Simulation summary

Crystal & Space group & Case & Theory & Remark & Total magnetic moment per atom [Bohr magnetons per atom] & measured \\
\hline
LaMnO3 & R-3 & - & GGA-PBEsol & not the ground state & 0.20 & - \\
ClPrSe & P4/nmm, tetragonal & cell parameters taken from PrTeCl & LC-ωPBE & - & 0.67 & - \\
Fe₉Hf₂Sc & R-3m, rhombohedral & - & OFR2 & - & 1.22 & - \\
CoPd₃ & I4/mmm, tetragonal & - & GGA-PBEsol & - & 0.73 & CoPd3 (phase not stated): saturation moment per atom 0.84 μB \\